DFT results

melt-quenched amorphous IZO (In:Zn = 90:10) was studied in r2SCAN+rVV10 (remark: a learned potential made the glass), where its clamped-ion relative permittivity equals 4.49 and its total static dielectric constant equals 16.9.
Within r2SCAN+rVV10, melt-quenched amorphous Ga/Si-doped In2O3 (6 cation % Ga and 6 cation % Si) (remark: a learned potential made the glass) is found to have a clamped-ion relative permittivity of 4.30 and a total static dielectric constant of 15.0.
Within r2SCAN+rVV10, melt-quenched amorphous Si24.6Y14.4O41.5N19.5 (remark: a learned potential made the glass) is found to have a clamped-ion relative permittivity of 3.50 and a total static dielectric constant of 11.3.
Within r2SCAN+rVV10, melt-quenched amorphous Sn-In-Ga-Si-O (cation ratio Sn:In:Ga:Si = 35:26:24:15) (remark: a learned potential made the glass) is found to have a clamped-ion relative permittivity of 3.79 and a total static dielectric constant of 13.2.
melt-quenched amorphous Te20.9O66.9W5.7Na4.2Nb2.4 was studied in r2SCAN+rVV10 (remark: a learned potential made the glass), where its clamped-ion relative permittivity equals 4.30 and its total static dielectric constant equals 23.5.
amorphous Al68Mg23Si9 oxide was studied in r2SCAN+rVV10 (remark: a learned potential made the glass), where its clamped-ion relative permittivity equals 2.75 and its total static dielectric constant equals 8.47.
Within r2SCAN+rVV10, melt-quenched amorphous Zr-Hf-Mg-O (cation ratio Zr:Hf:Mg = 45:36:19) (remark: a learned potential made the glass) is found to have a clamped-ion relative permittivity of 4.34 and a total static dielectric constant of 22.9.
amorphous Zn56Hf24Zr11In9 oxide was studied in r2SCAN+rVV10 (remark: a learned potential made the glass), where its clamped-ion relative permittivity equals 4.16 and its total static dielectric constant equals 16.9.
melt-quenched amorphous (Zr0.69Si0.26Hf0.05)O2 was studied in r2SCAN+rVV10 (remark: a learned potential made the glass), where its clamped-ion relative permittivity equals 3.98 and its total static dielectric constant equals 17.1.
Within r2SCAN+rVV10, melt-quenched amorphous arsenic-tellurium-selenium (40 at.% As, 34 at.% Te and 26 at.% Se) (remark: a learned potential made the glass) is found to have a clamped-ion relative permittivity of 12.6 and a total static dielectric constant of 19.6.
Within r2SCAN+rVV10, melt-quenched amorphous Si22.7Y14.5O54N8.8 (remark: a learned potential made the glass) is found to have a clamped-ion relative permittivity of 3.16 and a total static dielectric constant of 9.98.
amorphous Hf75Ti25 oxide was studied in r2SCAN+rVV10 (remark: a learned potential made the glass), where its clamped-ion relative permittivity equals 4.67 and its total static dielectric constant equals 21.2.
melt-quenched amorphous Si-K-O (cation ratio Si:K = 71:29) was studied in r2SCAN+rVV10 (remark: a learned potential made the glass), where its clamped-ion relative permittivity equals 2.17 and its total static dielectric constant equals 5.59.
melt-quenched amorphous Si31.9Zr3.5O51.6N12.9 was studied in r2SCAN+rVV10 (remark: a learned potential made the glass), where its clamped-ion relative permittivity equals 2.72 and its total static dielectric constant equals 5.86.
Within r2SCAN+rVV10, melt-quenched amorphous Si27.1Sr8.3B6.3O30.9N27.4 (remark: a learned potential made the glass) is found to have a clamped-ion relative permittivity of 3.05 and a total static dielectric constant of 7.95.
amorphous Si62B31Al7 oxynitride with 62% N was studied in r2SCAN+rVV10 (remark: a learned potential made the glass), where its clamped-ion relative permittivity equals 3.20 and its total static dielectric constant equals 6.21.